monoclinic K₂VCl₄F₂ (C2/m); r²SCAN+U+rVV10; hole effective mass along the b axis 5.3 m₀; c-axis hole effective mass 7.2 m₀
monoclinic PO₂ (P2₁/m); r²SCAN+rVV10; hole effective mass along the b axis 0.71 m₀; hole effective mass at 17° from the c* axis 1.4 m₀; hole effective mass at 17° from the a axis 2.4 m₀
monoclinic KBr₂F₈ (C2/m); r²SCAN+rVV10; c-axis hole effective mass 0.78 m₀; hole effective mass along a* 35 m₀; hole effective mass along the b axis 39 m₀
triclinic La₄MgMo₂O₁₂ (P1̄); r²SCAN+U; effective mass of holes at an angle of 2° to [11̄1̄] 11 m₀